We ran DFT (r2SCAN) on Mg2Ti2Ir2InAl (P-4m2) (-0.5% biaxial strain in the (001) plane) (remark: doubtful) and found that its electron effective mass m* is 3.79 m_e.
We ran DFT (PBEsol) on Cu2ScInS4 (P2221) and found that its electron effective mass m* is 0.27 m_e.
When RbPaF6 (Cmme) (external pressure of 7.5 GPa) is calculated with rVV10 (remark: doubtful), the electron effective mass m* is 6.67 m_e.
When Sr2CPNIBr (Pm) (lattice fixed to that of Ba2CPNIBr) is calculated with DFT (r2SCAN), the electron effective mass m* is 0.54 m_e.
When HfH2S2 (C2/m) (lattice fixed to that of HfH2Se2) is calculated with rev-vdW-DF2 (remark: doubtful), the electron effective mass m* is 0.71 m_e.
When ordered Mg0.4Hg0.4Zn0.2Se (Imm2) is calculated with DFT (r2SCAN), the electron effective mass m* is 0.11 m_e.
We ran hybrid DFT (HSE06) on scheelite-type ZrSiO4 (+0.75% biaxial strain parallel to (110)) (remark: doubtful) and found that its electron effective mass m* is 3.69 m_e.
When wurtzite ZnTe (uniaxially strained by -1% along [11-20]) is calculated with HSE12s, the electron effective mass m* is 0.12 m_e. In experiments on unstrained ZnTe (cubic, F-43m), the electron mass is 0.122 m_e.
When Li2CdSiS2Se2 (Fmm2) is calculated with DFT (PBEsol), the electron effective mass m* is 0.22 m_e.
We ran DFT (LDA) on Ba4SbAsBr2 (I-4m2) and found that its electron effective mass m* is 0.28 m_e.
When C3H20N4O10 (Fmm2) is calculated with vdW-DF3-opt2, the electron effective mass m* is 0.66 m_e.
We ran DFT (PBEsol) on Ga2Te5 (I4/m) (+3% axial strain along [100] at fixed cross-section) and found that its electron effective mass m* is 0.16 m_e.
When YTaN2O (Pmc21) (at 20 GPa) is calculated with hybrid DFT (HSE06), the electron effective mass m* is 0.36 m_e.
When C4H16Cl6N2Pt (Immm) (uniaxially strained by -1.6% along [100]) is calculated with WC (remark: doubtful), the electron effective mass m* is 2.48 m_e.
We ran r2SCAN+rVV10 on PbMg4S3Se2 (Imm2) (on the lattice of PbCd4S3Se2) and found that its electron effective mass m* is 1.31 m_e.
When ordered MgMnS1.5Se0.5 (C2/m) is calculated with DFT (LDA) (remark: doubtful), the electron effective mass m* is 1.31 m_e.
When Ba2H3Br (P-3m1) is calculated with DFT (PBEsol), the electron effective mass m* is 0.50 m_e.
When NaLiGeTeO6 (R3) is calculated with DFT (r2SCAN), the electron effective mass m* is 0.50 m_e.
When LiAs3O8 (C2/m) is calculated with MGGAC, the electron effective mass m* is 0.54 m_e.
When CO2 (P42/mnm) (at 1 GPa) is calculated with DFT (LDA), the electron effective mass m* is 1.08 m_e.
When OsC4O4 (Ibam) is calculated with DFT (LDA) (remark: doubtful), the electron effective mass m* is 1.88 m_e.
We ran r2SCAN+rVV10 on PbS (P63mc) (-1% biaxial strain in the (0001) plane) and found that its electron effective mass m* is 0.20 m_e. Experimentally, unstrained PbS (halite, Fm-3m) has an electron mass of 0.16 m_e.
When CuCdAlS3 (Cm) is calculated with DFT (r2SCAN), the electron effective mass m* is 0.21 m_e.
We ran TASK on Cs2CdAsH (P21/m) and found that its electron effective mass m* is 0.35 m_e.
When Ba3Gd2Se6 (I4/mmm) is calculated with DFT (PBEsol), the electron effective mass m* is 0.91 m_e.
When CsAs4N3O6 (P6/mmm) (shear strain of +1.8% between the [1-100] and [11-20] directions) is calculated with GAM, the electron effective mass m* is 0.45 m_e.
When β-cristobalite SiO2 (I-42d) (-2.4% biaxial strain parallel to (100)) is calculated with optB88-vdW, the electron effective mass m* is 0.55 m_e. Experiment gives SiO2 (amorphous) an electron mass of 0.5 m_e (film, tunnelling effective mass, thermally grown thin oxide, Fowler-Nordheim tunnelling).
We ran MVS on ordered Tl2Cd0.5Hg0.5SiSe4 (P-42m) and found that its electron effective mass m* is 0.43 m_e.
When C13H11Br2N2Sb (Cm) ((001)-plane biaxial strain: +1.6%, cell clamped out of plane) is calculated with hybrid DFT (HSE06), the electron effective mass m* is 3.32 m_e.
When C4H12CuN2O4 (P21/c) (external pressure of 0.5 GPa) is calculated with optB86b-vdW+U (remark: doubtful), the electron effective mass m* is 5.35 m_e.
We ran DFT (LDA) on SiSe2 (P-3m1) (remark: doubtful: the gap is so narrow that the bands may be inverted) and found that its electron effective mass m* is 0.28 m_e.
When CH8N4O4Te (P-1) ((100)-plane biaxial strain: +2%, cell clamped out of plane) is calculated with r2SCAN+D3(BJ), the electron effective mass m* is 1.01 m_e.